r2SCAN+rVV10 run on isolated Co adatom on the bare InP(110) surface (remark: the adatom is only metastable, as it can enter the surface; the adatom is metastable, as it's lower once it enters or rearranges the surface; it lies within the top layers, so is no ordinary adatom) finished: shortest distance to an P atom at the most stable adsorption site = 2.27 angstrom, height above the topmost atom of the clean surface at the most stable adsorption site = -0.52 angstrom, Bader charge in the ground-state adsorption site = 0.25 e, adatom local spin magnetic moment, magnitude, by Hirshfeld analysis at the energetically most favourable site = 1.47 Bohr magnetons